Computed values

| Formula | Space group | Functional | Remark | Total magnetic moment per atom [Bohr magnetons per atom] |
|---|---|---|---|---|
| Hf₆CO | P-31c | r²SCAN | - | 0.00 |
| Na4OI2 | I4/mmm | r2SCAN+rVV10 | - | 0.00 |
| RuO₂ | Pbcn | r2SCAN+rVV10 | - | 0.00 |
| PdCuCl₄ | Pbam | r2SCAN+rVV10 | - | 0.00 |
| Ba2MgF6 | P-3m1 | r2SCAN0 | - | 0.00 |
| Te₃Se | P3₁21 | r2SCAN+rVV10 | - | 0.00 |
| NaSi₂ | P-3m1 | optB86b-vdW | - | 0.00 |
| AlAgP₂Se₃S₃ | P-3 | HSE | - | 0.00 |
| LiSiS | R-3m | r2SCAN+D4 | - | 0.00 |
| AuPd₃Sb₆Te₂ | R-3 | r²SCAN | - | 0.00 |
| Ga₂NbTi₈SbH₃ | P4/mmm | r²SCAN | the magnetic order is undecided | 0.13 |
| Hg4TeSeS2 | I-42m | r2SCAN+rVV10 | - | 0.00 |
| CaBa₅P₃ | P31m | r²SCAN | - | 0.00 |
| IrRh₃Sc₄ | Im-3m | r²SCAN | - | 0.00 |
| ScAsS₃ | Pnma | r²SCAN | - | 0.00 |
| AlZn₃Se₄ | P-43m | r²SCAN | - | 0.00 |
| NiCs₂Se₁₆ | P-4b2 | r2SCAN+rVV10 | - | 0.00 |
| Ni₃GeO₆ | R-3 | r2SCAN+U | - | 0.00 |
| Zn₃Si₂O₇ | P2₁ | r²SCAN | - | 0.00 |
| LaIr4Ge3P9 | R3 | r²SCAN | - | 0.00 |
| Mn4CoPd3 | Im-3m | r²SCAN | - | 2.32 |
| CdAg₂GeO₄ | Pmn2₁ | r²SCAN | - | 0.00 |
| SnBe₂SiP₄ | I-4 | HSE | - | 0.00 |
| In₁₆O₁₉F₅ | P1 | r2SCAN+rVV10 | - | 0.00 |